First-principles data

PBEsol with the coupling to phonons, with spin-orbit coupling gives Nb3Se2 (I4/mmm) an electronic specific heat coefficient γ including spin-orbit coupling of 5.75 mJ/(mol K²).

PBEsol with the coupling to phonons, with spin-orbit coupling predicts that Nb2Te2S (P2_1/m) has an electronic specific heat coefficient γ including spin-orbit coupling of 7.45 mJ/(mol K²).

PBEsol with the coupling to phonons, with spin-orbit coupling gives Pb2La4Cl3 (P-3m1) an electronic specific heat coefficient γ including spin-orbit coupling of 12.30 mJ/(mol K²).